First-principles data

1. rhombohedral ordered Sn$_{0.2}$Ge$_{0.8}$Se$_{0.4}$Te$_{0.6}$ (space group R3m, #160): PBEsol V/N 25 A^3/atom
2. triclinic YAg$_9$Bi$_2$ (space group P-1, #2): r2SCAN average DOS within approximately ±0.4 eV of the Fermi level 0.412 states/eV per atom
3. monoclinic BaIn$_2$P$_2$ (space group C2/m, #12): PET-MAD-S 1.6 (machine-learned potential) B$_0$ 52 GPa
4. tetragonal AgHg$_2$AlSe$_4$ (space group I-42m, #121), substitutional indium impurity at the mercury site (InHg), 1 in 8: vdW-DF2 computed highest occupied to lowest unoccupied eigenvalue gap 0.000 eV
5. trigonal Hf$_8$Ga$_2$C$_3$N$_3$ (space group P-3m1, #164): PBEsol average DOS within approximately ±0.4 eV of the Fermi level 0.237 states/eV per atom
6. orthorhombic Ta$_5$Si$_3$ (pentatantalum trisilicide) (space group Fmmm, #69), substitutional antimony impurity at the tantalum site (SbTa) (4-fold site), 1 in 20: r2SCAN ΔE$_{sub}$ 5.3 eV
7. tetragonal MnFe$_2$PdNi$_2$ (space group P4/mmm, #123), (110) surface, 3.7 Å film: PBEsol γ$_{surf}$ 2.3 J m⁻²
8. rhombohedral Sr$_2$AsCl (space group R-3m, #166), (11-20) surface, 4.5 Å film: HSE06 ionization potential (IP) 3.9 eV
9. orthorhombic MgZn$_2$Te$_3$ (space group Cmc2$_1$, #36), neutral missing tellurium atom (VTe) (site 3 of 3), 24-atom cell, from the pure elements: HSE06 energy of formation 3.5 eV
10. orthorhombic TiWB$_2$ (space group Amm2, #38): r2SCAN computed band gap 0.0 eV
11. monoclinic Zr$_3$Se$_4$Te$_2$ (space group C2/m, #12): MS1 average DOS within approximately ±0.2 eV of the Fermi level 0.084 states/eV per atom
12. tetragonal BaSc$_4$Al$_5$ (space group P4/mmm, #123), (101) surface, 13.6 Å film: r2SCAN workfunction 3.2 eV